First-principles data

Calculations on MnCoTe2 (P-3m1) with PET-OMat-S (machine-learned potential) yield a bulk modulus K of 51 GPa. With DFT-LDA, we obtain for Ba1 Nb1 O3 (#194) a density of states N(E) averaged over approximately E_F ± 0.4 eV of 0.227 states/eV per atom. With GGA-PBEsol, we obtain for ordered CdS0.8Se0.2 (#160) (-0.8% biaxial strain in the (10-10) plane) (remark: doubtful: the differences between the cells may be largely numerical noise or rounding) a CBM effective mass of 0.10 m_e. Calculations on Mo1 S8 Ta1 W2 (#25) (+0.8% uniaxial strain along [100]) with GFN1-xTB (tight binding) yield a density of states N(E) averaged over approximately E_F ± 0.4 eV of 0.282 states/eV per atom, an energy difference ΔE with respect to the unstrained lattice of 0.622 meV atom⁻¹ and a σ (uniaxial, tension positive) of 1.303 GPa. Calculations on chalcopyrite zinc germanium phosphide (-1% biaxial strain in the (001) plane) with r²SCAN yield a (001) out-of-plane strain of 0.899 %. Calculations on O6 Ru1 Sr2 Ti1 (#123) (+1.5% biaxial strain in the (001) plane) with optB88-vdW yield a density of states N(E) averaged over approximately E_F ± 0.2 eV of 0.366 states/eV per atom, an energy difference ΔE with respect to the unstrained lattice of 5.163 meV atom⁻¹ and a direction-averaged in-plane stress σ_ip (positive for tension) of 4.832 GPa. With DFT-LDA, we obtain for Cu1 Sn4 (#68) (+2% biaxial strain in the (001) plane) an energy difference ΔE with respect to the unstrained lattice of 7.048 meV atom⁻¹ and a direction-averaged in-plane stress σ_ip (positive for tension) of 2.182 GPa. Calculations on Co6 Pd1 (#164) (+0.75% biaxial strain in the (0001) plane) with GGA-PBEsol (remark: doubtful) yield a net magnetic moment μ of 1.43 Bohr magnetons per atom. With MACE-MPA-0 (machine-learned potential), we obtain for Ga4AlBP6 (Cm) (remark: without LO-TO splitting) a highest-frequency Γ mode without LO–TO splitting of 501 cm^-1. With MACE-MPA-0 (machine-learned potential), we obtain for ordered Ga0.5Al0.5Sb (#156) a bulk modulus K of 51 GPa. With r²SCAN, we obtain for CoPtNi2Si4 (Pm) (+2.4% biaxial strain in the (001) plane) a cell length a of 5.304 angstrom, a unit cell dimension b of 3.449 angstrom, a c of 5.667 angstrom, a density ρ of 7.749 g/cc, a mean nearest-neighbour (NN) spacing of 2.308 angstrom and a shortest Co–X distance (X in the first shell) of 2.287 angstrom. Calculations on ordered Ta0.5Nb0.5MoAs2 (#6) (-3.6% biaxial strain in the (001) plane) with GGA-PBE yield a volume per atom of 16.6 Å³ per atom.